ωB97M-V//ωB97X-D3(BJ) gives the gas-phase dissociation TaOF3 → TaF3 + O (remark: not checked against measurements) a bond cleavage energy at 0 K of 7.77 eV.
ωB97M-V//ωB97X-D3(BJ) predicts that the gas-phase dissociation Si(OH)2(OMe) → Si(OH)2 + OCH3 (remark: not checked against measurements) has a bond cleavage energy at 0 K of 2.62 eV.
CCSD(T)//ωB97X-D3(BJ) predicts that the gas-phase dissociation SiH3CH2SiH2Me → CH3SiH2CH2SiH2 + H (parent molecule: 1,3-disilabutane) (remark: not checked against measurements) has a bond cleavage energy at 0 K of 3.89 eV.
B2GP-PLYP-D3(BJ)//ωB97X-D3(BJ) predicts that WHF → WF + H (gas phase) (remark: not checked against measurements) has a bond cleavage energy at 0 K of 3.07 eV.
CCSD(T)//ωB97X-D3(BJ) gives cleavage of the GeCl2–PH3 bond in gas-phase GeCl2(PH3) (remark: not checked against measurements) a bond cleavage energy at 0 K of 0.35 eV.
ωB97M-V//ωB97X-D3(BJ) predicts that the gas-phase dissociation ZnHPh → ZnPh + H (remark: not checked against measurements) has a bond cleavage energy at 0 K of 3.40 eV.
PBE0-D3(BJ)//ωB97X-D3(BJ) predicts that the gas-phase dissociation ZnMe(SiMe3) → Zn(SiMe3) + CH3 (remark: not checked against measurements) has a bond cleavage energy at 0 K of 2.85 eV.
PBE0-D3(BJ)//ωB97X-D3(BJ) gives the gas-phase dissociation BMe2(OtBu) → BMe(OtBu) + CH3 (remark: not checked against measurements) a bond cleavage energy at 0 K of 4.10 eV.
ωB97M-V//ωB97X-D3(BJ) predicts that the gas-phase dissociation CuCp(CO) → Cu(CO) + Cp (remark: not checked against measurements) has a bond cleavage energy at 0 K of 3.81 eV.
ωB97M-V//ωB97X-D3(BJ) predicts that the gas-phase dissociation ZnCl(Me-amd) → ZnCl + Me-amd (Me-amd: N,N'-dimethylacetamidinato) (remark: not checked against measurements) has a bond cleavage energy at 0 K of 3.70 eV.
PBE0-D3(BJ)//ωB97X-D3(BJ) gives the gas-phase dissociation tBuNH2 → (CH3)2CNH2 + CH3 (parent molecule: tert-butylamine) (remark: not checked against measurements) a bond cleavage energy at 0 K of 3.25 eV.
ωB97M-V//ωB97X-D3(BJ) gives the gas-phase dissociation SiH3(NEtMe) → SiH2(NEtMe) + H (remark: not checked against measurements) a bond cleavage energy at 0 K of 3.80 eV.
CCSD(T)//ωB97X-D3(BJ) predicts that RuO2F → RuO2 + F (gas phase) (remark: not checked against measurements; some of this molecule's thresholds have a large triples correction) has a bond cleavage energy at 0 K of 4.13 eV.
B2GP-PLYP-D3(BJ)//ωB97X-D3(BJ) gives the gas-phase dissociation EtSH → CH3CHSH + H (parent molecule: ethanethiol) (remark: not checked against measurements) a bond cleavage energy at 0 K of 3.88 eV.
CCSD(T)//ωB97X-D3(BJ) predicts that Ni(O)H → NiH + O (gas phase) (remark: not checked against measurements; a ground state's spin is unsure) has a bond cleavage energy at 0 K of 2.99 eV.
r²SCAN-D4//ωB97X-D3(BJ) gives the gas-phase dissociation Sc(SiMe3)Cl2 → ScCl2 + SiMe3 (remark: not checked against measurements) a bond cleavage energy at 0 K of 2.18 eV.
B2GP-PLYP-D3(BJ)//ωB97X-D3(BJ) predicts that the gas-phase dissociation MoCl3(OtBu) → MoCl2(OtBu) + Cl (remark: not checked against measurements) has a bond cleavage energy at 0 K of 3.50 eV.
ωB97M-V//ωB97X-D3(BJ) gives the gas-phase dissociation TaEt → Ta + C2H5 (remark: not checked against measurements; an atom's spin-orbit lowering may be too small) a bond cleavage energy at 0 K of 2.26 eV.
r²SCAN-D4//ωB97X-D3(BJ) gives the gas-phase dissociation Se(OEt)2 → Se(OEt) + OEt (remark: not checked against measurements; a structure keeps a stray imaginary mode) a bond cleavage energy at 0 K of 2.22 eV.
CCSD(T)//ωB97X-D3(BJ) gives SbH2Cl → SbHCl + H (gas phase) (remark: not checked against measurements) a bond cleavage energy at 0 K of 2.69 eV.
r²SCAN-D4//ωB97X-D3(BJ) predicts that cleavage of the IrH–PF3 bond in gas-phase IrH(PF3) (remark: not checked against measurements; includes a large, rough spin-orbit shift) has a bond cleavage energy at 0 K of 2.51 eV.
B2GP-PLYP-D3(BJ)//ωB97X-D3(BJ) gives the gas-phase dissociation SnMe3F → SnMe2F + CH3 (remark: not checked against measurements) a bond cleavage energy at 0 K of 2.90 eV.
ωB97M-V//ωB97X-D3(BJ) gives the gas-phase dissociation TaCl2(OMe) → TaCl2 + OCH3 (remark: not checked against measurements; spin-contaminated; a ground state's spin is unsure) a bond cleavage energy at 0 K of 5.14 eV.
ωB97M-V//ωB97X-D3(BJ) gives the gas-phase dissociation Ti(tBu)Cl3 → Ti(tBu)Cl2 + Cl (remark: not checked against measurements) a bond cleavage energy at 0 K of 4.15 eV.
r²SCAN-D4//ωB97X-D3(BJ) gives the gas-phase dissociation RuCpCl(CO) → RuCl(CO) + Cp (remark: not checked against measurements; a ground state's spin is unsure) a bond cleavage energy at 0 K of 4.02 eV.
ωB97M-V//ωB97X-D3(BJ) predicts that cleavage of the BH3–AsH3 bond in gas-phase BH3(AsH3) (remark: not checked against measurements) has a bond cleavage energy at 0 K of 0.61 eV.
PBE0-D3(BJ)//ωB97X-D3(BJ) predicts that cleavage of the Mo(NH2)–NH2 bond in gas-phase Mo(NH2)2 (remark: not checked against measurements; a structure keeps a stray imaginary mode) has a bond cleavage energy at 0 K of 3.53 eV.
ωB97M-V//ωB97X-D3(BJ) gives cleavage of the BCl–OH bond in gas-phase BCl(OH) (remark: not checked against measurements) a bond cleavage energy at 0 K of 4.53 eV.
ωB97M-V//ωB97X-D3(BJ) gives the gas-phase dissociation SiH3Ph → SiH3 + Ph (remark: not checked against measurements) a bond cleavage energy at 0 K of 4.20 eV.
PBE0-D3(BJ)//ωB97X-D3(BJ) gives the gas-phase dissociation SiCl(OEt) → Si(OEt) + Cl (remark: not checked against measurements) a bond cleavage energy at 0 K of 4.60 eV.
B2GP-PLYP-D3(BJ)//ωB97X-D3(BJ) gives the gas-phase dissociation (SiMeCl2)2 → CH3SiCl2SiCl2 + CH3 (parent molecule: 1,1,2,2-tetrachloro-1,2-dimethyldisilane) (remark: not checked against measurements) a bond cleavage energy at 0 K of 3.75 eV.
PBE0-D3(BJ)//ωB97X-D3(BJ) predicts that the gas-phase dissociation CoCl2(NMe3) → CoCl2 + NMe3 (remark: not checked against measurements) has a bond cleavage energy at 0 K of 1.30 eV.